Computed values

1. Ta2TiSi2C5 in P3m1, Ge substituting for C (next to 4 Si), 1 in 15: r2SCAN cell parameter a 3.315 Å, c 13.58 Å, average nearest-neighbor distance at the 4-coordinate dopant site 2.310 Å, relative change in volume per atom 4.454 %
2. monoclinic In1 S3 Sb1 in C2/m: LDA (remark: doubtful: it includes the strain energy of another functional's geometry) formation energy per atom -0.44 eV per atom
3. orthorhombic Al3 As8 Ga2 In3 in P222, Cd_In center (site 2 of 3), substituted fraction x = 1/6: r2SCAN (remark: doubtful) total magnetic moment per cell 0.289 μ_B, largest on-site spin moment 0.039 μ_B
4. Zr2MoGe2 in P4/mbm: r2SCAN mean density of states in a window of roughly ±0.2 eV centred on E_F 0.307 states/eV per atom
5. cubic Ca1 F6 In1(001) in Fm-3m, t_film = 8.6 Å: r2SCAN+D3(BJ) mean density of states in a window of roughly ±0.2 eV centred on E_F 2.335 states/eV per atom
6. orthorhombic Sc3 Se2 in Pnma, Zr_Sc center (site 2 of 3), substituted fraction x = 1/24: PBEsol mean density of states in a window of roughly ±0.4 eV centred on E_F 0.631 states/eV per atom
7. tetragonal Al1 Zn1(100) in P4/nmm, t_film = 4.2 Å: HISS (remark: doubtful: it includes the strain energy of another functional's geometry) E_surf 1.07 J/m²
8. rhombohedral Pb1 Po2 Sn1 in R-3m: optB88-vdW (remark: doubtful: the gap is so narrow that the bands may be crossed or inverted) calculated E_g (direct) 0.090 eV